Simulation summary

bare Mo(110) versus amorphous SiO2 with 4.1 OH per nm², initial uptake of MoOCl4 after the inhibitor pyridine (100 Pa; a full layer wherever it stays), precursor at 10 Pa by transition-state theory on optB88-vdW//r2SCAN+rVV10 (no better than guessing on published processes) (remark: r2SCAN+rVV10 missed its lab check on sticking probabilities; first steps on ideal surfaces, not a film's selectivity; one patch of a glass that a learned potential made; the slab has a lower form; this approach missed its lab check on selectivity; uptake on Mo(110) may be too high) => log10 of the uptake rate on Mo(110) over that on SiO2 (250 °C) 1.1, log10 of the uptake rate on Mo(110) over that on SiO2 (400 °C) 1.9